Calculated properties

Calculations on trirutile ZnTa<sub>2</sub>O<sub>6</sub> with HSEsol yield a computed least direct gap of 4.52 eV. As measured, ZnTa2O6 (Pbcn) has a band gap of 4.36 eV.
Calculations on AlSb [F-43m] with SCAN yield a lattice constant a of 6.166 Å. As measured, it has a = 6.135 Å (zinc blende).
With HSEsol, we obtain for cubic TlI a formation energy of -0.65 eV per atom. Experimentally, TlI (Cmcm) has a formation enthalpy of -123.8 kJ/mol (298 K).
Calculations on rock-salt EuS with HSEsol yield a spin moment of Eu of 6.87 μB.